When the nitrogen-on-oxygen substitutional defect in InGaZnO₄ (amorphous, low density, 5.53 g/cm³) (oxygen position formerly bound to one gallium (1.87 Å) and three indium atoms (2.11, 2.24, 2.42 Å)) is calculated with HSE06 (remark: a learned potential made the glass; not checked against measurements, and a related check on crystals missed; a single hole may be bound too weakly; one site in one model; includes a lasting rearrangement of the glass), the transition level below conduction band (+1/0) is 0.16 eV and the transition level above valence band (+1/0) is 2.25 eV.